First-principles data

1. amorphous Si3N4 surface with 4.3 NH2 nm⁻² and 4.3 NH nm⁻², reaction N-H* + MoF6 → N-MoF5* + HF at a full inhibitor layer of acetic acid (bound by AcOH + NH2* → C2H3O2* + NH3; 4.3 per nm²), less one molecule per cell,, in-plane cell area 1.16 nm²: r²SCAN+rVV10 (remark: not checked against measurements; its edge-sharing tetrahedra may be unusually reactive; one patch of a glass that a learned potential made; the slab has a lower form) apparent activation energy relative to the separated reactants 0.32 eV, activation barrier from the adsorbed state 1.23 eV, ΔE‡ shift of the TS level by the inhibitor (inhibited − uninhibited, best site on each) 0.96 eV, energy of the adsorbed products relative to the separated reactants -0.96 eV, reaction energy from the separated reactants to the separated products -0.39 eV